First-principles data

| formula | symmetry | theory | density [g/cm³] | energy above competing phases [meV/atom] | cohesive energy [eV/atom] | measured |
|---|---|---|---|---|---|---|
| magnesium germanium phosphide | #33 | r2SCAN meta-GGA | 2.98 | 6 | 3.49 | MgGeP2 (sphalerite, F-43m): density 2.92 g/cm³ (298 K, X-ray) |